According to DFT (PBEsol), B5N3PAs in Imm2 has a lowest q = 0 optical phonon frequency ν_opt (minus sign if imaginary) of 163.6 cm-1.

At the HSE06 hybrid DFT level, PtPdGeSi in Pmn21 (on the lattice of PtNiGeSi) shows a density of states within about 0.2 eV of the Fermi energy of 0.201 states/eV per atom.

According to r2SCAN meta-GGA, AuCu4Li5 in Cmmm has a density of states within about 0.2 eV of the Fermi energy of 0.286 states/eV per atom.

At the HSE06 hybrid DFT level, SnTe4Tl2Zn2 in C2/m shows a volumetric mass density of 6.661 g/cc, a mean distance to the closest neighbouring atom of 2.897 Å, a lattice parameter a of 16.61 Å, a unit-cell edge length b of 4.390 Å, a length of lattice vector c of 8.450 Å and a lattice angle β of the conventional cell of 109.0 degrees.